Calculated properties

With r2SCANh, we obtain for Ag$_{16}$Be$_{7}$NiGe$_{8}$S$_{32}$ (C2) a density of 4.51 g/cm³ and an energy above competing phases of -3 meV/atom. Calculations on CsCl-type FeBe (no spin) with DFT (r2SCAN) yield an energy of formation of 0.28 eV/atom. With DFT (r2SCAN), we obtain for V$_{6}$NiGe (Pm$\bar{3}$) a net moment of 0.39 μB/atom. With r2SCAN with the RPA's correction, we obtain for SrIr2Ge2 (I4/mmm) a mean energy of a set of vacancies with the RPA's correction of 1.91 eV. Calculations on KNa₂GdBr₆ (P2₁) with DFT (r2SCAN) yield a bulk modulus of 17 GPa. Calculations on Nb$_{6}$Mo$_{5}$Os (Immm) with DFT (r2SCAN) yield an energy of formation of -0.20 eV/atom. Calculations on MgCdZn$_{2}$O$_{4}$ (I$\bar{4}$2m) with DFT (r2SCAN) yield a net moment of 0.00 μB/atom. With r2SCAN+rVV10, we obtain for Sm$_{3}$RuGa$_{3}$ (Cmcm) a density of 8.18 g/cm³, an energy above competing phases of 67 meV/atom and a states at Fermi level of 0.49 per eV per atom. With DFT (r2SCAN), we obtain for Ca$_{4}$Fe$_{9}$O$_{17}$ (C2) (remark: the magnetic order is undecided) a largest atomic moment of 3.83 μB, a magnetisation of 0.47 T, a size of the spin polarisation at Fermi level of 100 % and a lead of parallel spins over the best other order of -149 meV per magnetic atom. With hybrid DFT (HSE06), we obtain for Ba$_{3}$SrTa$_{2}$O$_{9}$ (P$\bar{3}$m1) a calculated least direct gap of 5.06 eV. With DFT (r2SCAN), we obtain for Ti$_{3}$Ni$_{2}$Zn$_{3}$ (P$\bar{6}$2m) a shear modulus of 57 GPa and a Young's modulus of 150 GPa. Calculations on RbAgZrS$_{3}$ (Cmc2$_{1}$) with DFT (r2SCAN) yield a volume of 24.8 Å³/atom.